With r²SCAN+D4, we obtain for La4O (Pm-3m) (-0.8% (110) biaxial strain) an average DOS within approximately ±0.2 eV of the Fermi level of 1.048 states/eV per atom, an E_strained − E_unstrained of 1.100 meV per atom and a mean in-plane stress σ_∥ (positive = tensile) of -0.802 GPa.